| Formula | Space group | System | Functional | Remark | Result |
|---|---|---|---|---|---|
| CaRhSi | P4/nmm | Ni substituting for Si, 1 in 8 | PBEsol | - | density of states within about 0.4 eV of the Fermi level 0.491 states/eV per atom |
| La2AgCu3Al4 | P-4m2 | Pt_Ag, 1 in 4 | r²SCAN | - | substitution energy -2.04 eV |
| MnP-type platinum silicide | - | Be_Pt, 1 in 16 | rev-vdW-DF2 | - | density of states within about 0.4 eV of the Fermi level 0.254 states/eV per atom |
| AlInGe2O7 | Imma | - | r²SCAN | doubtful: the cell and its end members may not have kept one structure | energy of mixing from In2Ge2O7 and Al2Ge2O7 in the Fd-3m structure -5.825 meV/atom |